DFT results

the transition state of the gas-phase addition WOF4 + SiH2Cl2 → W(SiH2ClO)ClF4, singlet path
functional: ωB97X-D3(BJ)
magnitude of the imaginary frequency: 178 cm-1
total Hirshfeld charge on the first reactant's atoms: -0.04 e

transition state (TS) of HCl(g) + Si(OH)(OSiH3)3(g) → H2O(g) + SiCl(OSiH3)3(g), singlet path; second reactant: a molecular model of a lone silanol; surface modeled: silica
functional: ωB97X-D3(BJ)
magnitude of the imaginary frequency: 142 cm-1
total Hirshfeld charge on the first reactant's atoms: -0.06 e

transition state (TS) of MoOF4(g) + Si(OCH3)(OSiH3)3(g) → MoO(CH3O)F3(g) + SiF(OSiH3)3(g), singlet path; second reactant: a molecular model of a methoxy group; surface modeled: silica
functional: ωB97X-D3(BJ)
magnitude of the imaginary frequency: 70 cm-1
total Hirshfeld charge on the first reactant's atoms: 0.03 e

the transition state of the gas-phase reaction Al(CH3CH(CH3)O)(CH3)2 + Si(OCH3)(OSiH3)3 → Al(CH3CH(CH3)O)(CH3O)(CH3) + Si(CH3)(OSiH3)3, singlet path; second reactant: a molecular model of a methoxy group; surface modeled: silica
functional: ωB97X-D3(BJ)
magnitude of the imaginary frequency: 58 cm-1
Al-Si distance (additional bond between the two reactants): 2.84 Å
Al-Si Mayer bond order (additional bond between the two reactants): 0.12
total Hirshfeld charge on the first reactant's atoms: 0.15 e

gas-phase silyl-transfer TS leading from the reactants HfCl4 and SiH4 to the products Hf(SiH3)Cl3 and HCl, singlet pathway
functional: ωB97X-D3(BJ)
magnitude of the imaginary frequency: 400 cm-1
total Hirshfeld charge on the first reactant's atoms: 0.01 e

transition state of the gas-phase reaction Ru(chd)(CO)2 + Si(OH)(NH2)3 → RuH(OSi(NH2)3)(chd)(CO)2, singlet path; second reactant: a molecular model of a silanol on nitride; surface modeled: silicon nitride; chd: 1,3-cyclohexadiene
functional: ωB97X-D3(BJ)
magnitude of the imaginary frequency: 1135 cm-1
total Hirshfeld charge on the first reactant's atoms: 0.26 e

transition state of the gas-phase silylation Sc(MeCp)3 + SiH4 → Sc(MeCp)2(SiH3) + MeCpH, singlet path; MeCpH: 1-methylcyclopentadiene
functional: ωB97X-D3(BJ)
magnitude of the imaginary frequency: 1184 cm-1
Sc-H distance (additional bond between the two reactants): 1.96 Å
Sc-H Mayer bond order (additional bond between the two reactants): 0.19
total Hirshfeld charge on the first reactant's atoms: 0.12 e

TS of the ligand exchange WCl6(g) + SiH(CH3)3(g) → WHCl5(g) + SiCl(CH3)3(g), singlet pathway
functional: ωB97X-D3(BJ)
magnitude of the imaginary frequency: 111 cm-1
W-Si distance (additional bond between the two reactants): 3.31 Å
W-Si Mayer bond order (additional bond between the two reactants): 0.14
total Hirshfeld charge on the first reactant's atoms: -0.17 e

transition state for conversion of Al(CH3)3 and HCOOH into Al(HCOO)(CH3)2 and CH4 by homogeneous vapor-phase protonolysis, singlet pathway
functional: ωB97X-D3(BJ)
magnitude of the imaginary frequency: 886 cm-1
total Hirshfeld charge on the first reactant's atoms: -0.06 e

the transition state of the gas-phase reaction HfCpCl3 + Si(OSiH3)3 → HfCpCl2 + SiCl(OSiH3)3, doublet path; second reactant: a molecular model of an E′ centre, which is a threefold Si with an unpaired electron; surface modeled: silica
functional: ωB97X-D3(BJ)
magnitude of the imaginary frequency: 76 cm-1
Hf-Si distance (additional bond between the two reactants): 3.05 Å
Hf-Si Mayer bond order (additional bond between the two reactants): 0.40
total Hirshfeld charge on the first reactant's atoms: 0.01 e
net spin population on the first reactant's atoms: 0.70

the transition state of the gas-phase oxidative addition CuI + H2 → CuH2I, triplet path
functional: ωB97X-D3(BJ)
magnitude of the imaginary frequency: 1271 cm-1
total Hirshfeld charge on the first reactant's atoms: 0.18 e
net spin population on the first reactant's atoms: 1.38

the transition state of the gas-phase abstraction MoO2F2 + H → MoO2F + HF, doublet path
functional: ωB97X-D3(BJ)
magnitude of the imaginary frequency: 718 cm-1
Mo-H distance (additional bond between the two reactants): 1.88 Å
Mo-H Mayer bond order (additional bond between the two reactants): 0.51
total Hirshfeld charge on the first reactant's atoms: -0.09 e
net spin population on the first reactant's atoms: 0.69

transition state of the gas-phase abstraction Ni(tmeda)Cl2 + CH3 → Ni(tmeda)Cl + CH3Cl, doublet path; tmeda: tetramethylethylenediamine
functional: ωB97X-D3(BJ)
remark: spin-contaminated
magnitude of the imaginary frequency: 639 cm-1
Ni-C distance (additional bond between the two reactants): 2.35 Å
Ni-C Mayer bond order (additional bond between the two reactants): 0.37
total Hirshfeld charge on the first reactant's atoms: -0.11 e
net spin population on the first reactant's atoms: 1.14

transition state of the gas-phase silylation MoH2Cp2 + SiH2Cl2 → MoH(SiHCl2)Cp2 + H2, singlet pathway
functional: ωB97X-D3(BJ)
magnitude of the imaginary frequency: 464 cm-1
H-Si distance (additional bond between the two reactants): 1.86 Å
H-Si Mayer bond order (additional bond between the two reactants): 0.28
total Hirshfeld charge on the first reactant's atoms: 0.21 e

SiH(CH3)3 + O → Si(CH3)3 + OH abstraction transition state in the gas phase, reaction path with spin multiplicity 3
functional: ωB97X-D3(BJ)
magnitude of the imaginary frequency: 325 cm-1
Si-O distance (additional bond between the two reactants): 2.94 Å
Si-O Mayer bond order (additional bond between the two reactants): 0.15
total Hirshfeld charge on the first reactant's atoms: 0.14 e
net spin population on the first reactant's atoms: 0.37

transition state of the gas-phase reaction HfCpCl3 + SiF(OSiH3)3 → HfCpCl2F + SiCl(OSiH3)3, singlet path; second reactant: a molecular model of a fluoride; surface modeled: silica
functional: ωB97X-D3(BJ)
remark: another of the model's groups binds in the highest saddle, which may lie too low
magnitude of the imaginary frequency: 84 cm-1
Hf-O distance (additional bond between the two reactants): 2.31 Å
Hf-O Mayer bond order (additional bond between the two reactants): 0.29
total Hirshfeld charge on the first reactant's atoms: 0.05 e